First-principles data

LDA predicts that a (11$\bar{2}$0)-oriented surface of SnGe$_2$SeTe$_2$ in P3m1 (slab thickness = 8.5 Å) has an electron affinity of 4.26 eV.
PBE+D3(BJ) gives MgSn2O4 in Imma a theoretical widest gap near the Fermi level of 0.876 eV and a theoretical gap between filled and empty levels of 0.876 eV.
HSEsol gives the (010) surface of BaSrZn2O2S2 in Amm2 (3.9 Å film) an ionization potential of 5.85 eV.
WC gives Y$_2$PN in P4/mmm a bulk modulus of 113 GPa.
r2SCAN predicts that neutral V$_{Rb}$ in MgRbBO$_3$ in P6$_3$/mmc (36 atoms per supercell) (remark: doubtful: the moment doesn't fit the electron count, so bands are partly filled on this k-mesh) has a net spin moment of the cell of 0.777 μB and a largest spin moment on one atom of 0.070 μB.
PBE gives a (001)-oriented surface of Cr3S4-type Ti$_2$FeS$_4$ in C2/m (slab thickness = 5.3 Å) a surface energy of 0.41 J/m².
PBEsol predicts that SiC in Cm has a density of states within about 0.2 eV of the Fermi level of 0.214 states/eV per atom.
optB86b-vdW gives a (110)-oriented surface of AlSb (slab thickness = 13.1 Å) (remark: doubtful: it includes the strain energy of another functional's geometry) a surface energy of 0.72 J/m².
PET-MAD-S 1.6 (machine-learned potential) gives Tl3GeF7 in P4/mbm an energy of formation of -2.37 eV per atom.
r2SCAN+D3(BJ)-ATM gives Si substituting for As (site 2 of 2) in Ta4As3P in C2 (1 in 12) (remark: doubtful) a substitution energy of 0.94 eV.
PBEsol gives a (10$\bar{1}$0)-oriented surface of CuAuSb$_2$ in P$\bar{3}$m1 (slab thickness = 7.4 Å) a density of states within about 0.2 eV of the Fermi level of 0.278 states/eV per atom.
WC gives Cd$_2$SrP$_2$ in P$\bar{3}$m1 (remark: doubtful: it includes the strain energy of another functional's geometry) an energy of formation of -0.61 eV per atom.
PET-OMat-S (machine-learned potential) predicts that a (110)-oriented surface of hawleyite (CdS) (slab thickness = 6.2 Å) has a surface energy of 0.38 J/m².
PET-OMAD-S (machine-learned potential) predicts that neutral Se$_{Si}$ in a sheet of HgSiCSe (supercell of 36 atoms at an in-plane biaxial strain of +1.5%, chemical potentials of the pure elements) has a defect formation energy of -1.57 eV.
PBEsol+D3(BJ) predicts that Ce$_{La}$ in AlLaO$_3$ in Imma (with 25% cerium) has a net spin moment of the cell of 1 μB and a largest spin moment on one atom of 0.918 μB.
HSEsol predicts that a sheet of WMoTe4 has a theoretical band gap of 0.00 eV.
PBE+D3(BJ) gives V substituting for Nb in NbWS2Se2 in P-6m2 (1 in 4) a substitution energy of 0.36 eV.
r2SCAN gives As$_{Ge}$ in MoGeSi in I4mm (substituted fraction x = 1/9) a density of states within about 0.4 eV of the Fermi level of 0.178 states/eV per atom.
PBE predicts that CdHgZnS3 in P3m1 (remark: doubtful: it includes the strain energy of another functional's geometry) has an energy of formation of -0.49 eV per atom.
PBEsol gives CdAg$_3$ in Pnnm a density of states within about 0.2 eV of the Fermi level of 0.269 states/eV per atom.
PBEsol gives NaGaS2 in I-42d a volume of 22.8 Å³ per atom.
SevenNet-0 (machine-learned potential) gives a (0001)-oriented surface of RuCo$_3$ in P6$_3$/mmc (slab thickness = 8.0 Å) a surface energy of 1.88 J/m².
HSE06@PBE predicts that a (11$\bar{2}$0)-oriented surface of HfSiC$_2$ in P3m1 (slab thickness = 5.0 Å) has a theoretical band gap of 1.15 eV.
HSE06@PBE predicts that Mo2SSe2Te in P21/m has a theoretical smallest direct gap of 1.761 eV.
PW91 predicts that Mg$_3$B$_2$O$_6$ in Pnnm (remark: doubtful: it includes the strain energy of another functional's geometry) has an energy of formation of -2.82 eV per atom.
PET-MAD-S 1.6 (machine-learned potential) predicts that a (001)-oriented surface of FeSi-type RuSi (slab thickness = 21.3 Å) has a surface energy of 2.33 J/m².
PBEsol predicts that a (100)-oriented surface of Zn$_4$CdSe$_5$ in I$\bar{4}$m2 (slab thickness = 8.1 Å) has an electron affinity of 3.98 eV.
PET-OMat-S (machine-learned potential) predicts that neutral V$_{Hf}$ (site 2 of 2) in ZrHf$_5$N$_6$ in P31m (36 atoms per supercell, pure elements as reference) has a defect formation energy of 3.57 eV.
PBE predicts that a neutral Ca vacancy in KCaCO3F in P-6m2 (28-atom cell, from the pure elements) has a defect formation energy of 9.56 eV.
MS2 predicts that HfSnSiGeO8 in I-4m2 has a hole mass (harmonic mean over directions) of 2.282 m_e.
LDA predicts that a (001)-oriented surface of EuTe in Fm$\bar{3}$m (slab thickness = 15.9 Å) has a net moment of 3.48 μB per atom.
optB88-vdW predicts that a sheet of ReMoS$_4$ in Cm (3-layer) has a density of states within about 0.2 eV of the Fermi level of 0.514 states/eV per atom.